Simulation summary

When cubic caesium antimonide in Fm-3m is calculated with G0W0 with spin-orbit coupling, the calculated band gap is 1.77 eV. When it is measured, the band gap is 1.6 eV (DO3).
We ran r²SCAN on the (13-3) surface of ZnIn2As2Te in Cc and found that its surface energy is 0.51 J/m².
We ran r²SCAN on Cu3Si2B2 in R-3 (ISPIN = 1) and found that its calculated band gap is 0.00 eV.
When the copper cobalt scandium oxide Cu5CoSc6O13 in P3m1 is calculated with r²SCAN+U, the density is 4.57 g/cm³ and the energy above competing phases is 47 meV/atom.